DFT results

With r²SCAN+rVV10, we obtain for an isolated slab with 8 metal-atom layers built from bulk ferroelectric Pca21 HfO$_{2}$ in the (011) orientation (c is the polar axis, O adatoms bound as peroxide, 3 per 37 Å² on each surface) (remark: not checked against measurements) an average cation Bader charge in cation layer 1 (counted from the positive polar surface) of 2.60 e, an average cation Bader charge in cation layer 2 (counted from the positive polar surface) of 2.65 e, an average cation Bader charge in cation layer 3 (counted from the positive polar surface) of 2.65 e, an average cation Bader charge in cation layer 4 (counted from the positive polar surface) of 2.66 e, an average cation Bader charge in cation layer 5 (counted from the positive polar surface) of 2.66 e and an average cation Bader charge in cation layer 6 (counted from the positive polar surface) of 2.66 e.
Calculations on Br on Se's site in free-standing monolayer 1T-ZrSe2 with r²SCAN+rVV10 (remark: depends on the cell's size; a lower bound, as the guest's own compounds aren't counted; not checked against measurements) yield a neutral defect formation energy under Zr-rich conditions, with μ_Br referenced to solid Br of -2.41 eV and a neutral defect formation energy under Se-rich conditions, with μ_Br referenced to solid Br of -0.17 eV.
With PBE0-D3(BJ)//ωB97X-D3(BJ), we obtain for gaseous InMe3(PH3) (name: trimethyl(phosphine)indium) (remark: not checked against measurements) a vertical ionization potential of 8.33 eV, an adiabatic ionisation energy of 7.43 eV, an electron affinity (adiabatic, anion in loosely held pieces) of 0.04 eV and a vertical detachment energy (VDE) of the anion as a loosely bound fragment complex of 1.02 eV.
With harmonic transition-state theory on RPBE//rev-vdW-DF2, we obtain for cleavage of hydrogen from surface-bound CH$_{3}$C(CH$_{2}$)CH$_{3}$, with CH$_{3}$C(CH)CH$_{3}$ and H both staying adsorbed, on Al$_{3}$Ti(110) terminated by aluminum (remark: the surface itself rearranges) a 300 °C reverse rate constant per site at unit coverages, log10(k/s⁻¹) of 3.3 and a log₁₀ of the surface reaction probability per collision from the gas phase at 300 °C of -18.5.
Calculations on an O atom (bonded to 3 In and 1 Zn at 2.01 to 2.37 Å) in amorphous multicomponent oxide with In, Ga and Zn cations in a mole ratio of 2:1:3 (non-defective cell, melt-quench realization 2) with r²SCAN with semicore states (remark: such values missed their lab check; a learned potential made the glass) yield a nuclear quadrupole coupling constant C_Q of ¹⁷O of 2.37 MHz.
With r²SCAN+rVV10, we obtain for the reaction C6H17N2Si* + NH3 → SiMe2(NMe2)2 + NH2* at a full inhibitor layer of bis(dimethylamino)dimethylsilane (bound by SiMe2(NMe2)2 → SiC6H17N2* + ½ H2; 1.9 per nm²) on clean ruthenium (0001) surface (supercell area of 1.57 nm²) (remark: the reference surface relaxed to a lower form) a Bader partial charge on the reacting C atom in the transition-state structure of -1.21 e and a Bader partial charge on the reacting H atom in the transition-state structure of 0.39 e.
With ωB97M-V//ωB97X-D3(BJ), we obtain for the gas-phase dissociative electron attachment e⁻ + CH2(SiMe3)2 → (CH3)3SiCHSi(CH3)3 + H⁻ (parent molecule: bis(trimethylsilyl)methane) (remark: not checked against measurements) a thermochemical reaction threshold ΔE(0 K) of 3.43 eV.
With HSE06-D3//r²SCAN+rVV10, we obtain for OsCp2 adsorbed on hydroxylated α-Al2O3(0001), with 15.3 bridging OH per nm² (coverage 0.73 per nm², intact) (remark: not checked against measurements) an adsorption energy, defined as E(adsorbate/surface) − E(surface) − E(free adsorbate) of -0.96 eV.
Calculations on RhCl(CO)$_{2}$* on Si-precovered Rh(111), 9.9 Si nm⁻² (A = 1.01 nm²) with rev-vdW-DF2 (remark: a pose with a barely broken bond is lower; an adsorbed state may be short-lived; it may split as it lands) yield a minimum adsorbate–surface Rh–Si distance of 2.33 angstrom, a shortest adsorbate-surface Rh-Rh bond length of 2.89 angstrom, a minimum adsorbate–surface C–Si distance of 1.91 angstrom, a minimum adsorbate–surface C–Rh distance of 2.08 angstrom, a minimum adsorbate–surface O–Si distance of 1.70 angstrom and a minimum adsorbate–surface Cl–Si distance of 2.14 angstrom.
Calculations on gaseous CoO2 (name: cobalt dioxide) with ωB97M-V without VV10//ωB97X-D3(BJ) (remark: not checked against measurements; a ground state's spin is unsure; spin-contaminated) yield an α$_{iso}$ (static, electronic) of 5.32 Å³.
Calculations on P21/c-phase ZrO$_{2}$ with 12.5% of the cation sites taken by Ga and 6.25% of the anion sites taken by F (zero pressure, one Zr$_{28}$Ga$_{4}$O$_{60}$F$_{4}$ SQS) with r²SCAN+rVV10 (remark: not checked against measurements) yield an energy relative to the polar orthorhombic Pca2_1 phase of -25.4 meV per formula unit.
Calculations on Ta at the Σ11 (113)[1$\bar{1}$0] symmetric tilt grain boundary in fcc Ir (replacing Ir, 8.16 solute atoms per nm²) with r²SCAN + Landauer transport (remark: this method missed its lab check on pure metals' clean boundaries; may not be converged) yield an additional specific resistance due to the solute of 0.662 fΩ m², an AR of 0.946 fΩ m², a 1 − T̄ (T̄ = mean electron transmission probability) of 65.8 % and an areal Landauer conductance of 0.6955 ×10¹⁵ S/m².
With RPBE, we obtain for ordered Ti-for-Ge substitution (1 per 16 Ge sites) in Ge (germanium) (Fd$\bar{3}$m, #227) (neutral Ge$_{15}$Ti supercell, space group F$\bar{4}$3m, uniaxial tension along [111], all other stress components relaxed) a tensile stress (true) at 1% extension of 0.93 GPa, a tensile stress (true) at 2.5% extension of 2.34 GPa, a tensile stress (true) at 5% extension of 4.30 GPa, a tensile stress (true) at 7.5% extension of 6.10 GPa, a tensile stress (true) at 10% extension of 7.50 GPa and a tensile stress (true) at 12.5% extension of 8.71 GPa.
Calculations on gaseous TaEtCl⁻ (triplet, anion of: chloro(ethyl)tantalum) with r²SCAN-D4//ωB97X-D3(BJ) (remark: the singlet is spin-contaminated, so the true gap is probably about twice this; a ground state's spin is unsure) yield an E$_{el}$(S = 0) − E$_{el}$(S = 1) of -0.21 eV.
Calculations on substitutional Hf_Zr defect at the (100) 180° domain wall of Pca2_1 ZrO$_{2}$ (defect at (0, 0, 0) of the nonpolar prototype cell, charge state 0, one per 51 Å² of a wall that preserves the tetragonal pattern and polar-layer registry) with PBEsol on r²SCAN+rVV10 geometries (remark: not checked against measurements; the fixed cell favours places midway through a step) yield a defect binding energy at the domain wall, where positive values favor binding of -0.001 eV.
Calculations on a Ga atom (bonded to 4 O; to 5 O without the defect; 3.43 Å from the defect) at an O vacancy holding one H (charge +1; as H on metal; the missing O was bonded to 1 In, 1 Ga and 1 Zn; nearest metals In at 1.7 Å, Ga at 2.1 Å, Zn at 2.2 Å, Zn at 2.8 Å and Ga at 3.0 Å) in a-InGaZnO$_{4}$ obtained at a quenching rate of 3 K ps⁻¹ with HSE06 on r²SCAN geometries (remark: such values missed their lab check; a learned potential made the glass) yield a ⁷¹Ga quadrupolar coupling constant C_Q of -11.1 MHz.